Formula & Symmetry & System & Functional & Remark & Result \\
\hline
hafnium molybdenum nitride (Hf$_2$MoN$_3$) & P$\bar{6}$m2 & neutral Hf on the Mo site, relative to the pure elements, supercell of 48 atoms & r²SCAN+D3(BJ) & doubtful: it includes the strain energy of another functional's geometry & formation energy E$_f$ -4.68 eV \\
Y$_2$OBr$_2$ & C2/m & atomically thin sheet, 2 ML & HISS+SOC & - & calculated direct band gap 0.615 eV \\
β-Si$_3$N$_4$ & - & Be incorporated on the Si sublattice, 1/18 substitution & r²SCAN-L & doubtful: the moment doesn't fit the electron count, so bands are partly filled on this k-mesh & total spin magnetic moment of the cell 1.77 μB; highest spin magnetic moment among all atomic sites 0.455 μB \\
indium gallium aluminum sulfide (InGa$_2$AlS$_6$) & C2/c & (001)-oriented surface, 9.3 Å thick layer & HSE06 hybrid DFT & - & ionization energy 7.19 eV \\